DFT results

| Compound | Method | Remark | Formation energy (against CH4(g), SiH4(g), HCl(g) and H2(g)) [eV] |
|---|---|---|---|
| cyclo[C(CH3)(SiCl2)CHCHCHCH](ads) on HfSi(210) (Si-terminated, axis convention b < c < a) | r2SCAN+rVV10//rev-vdW-DF2 | the same calculation in rev-vdW-DF2 missed its lab check | 3.40 |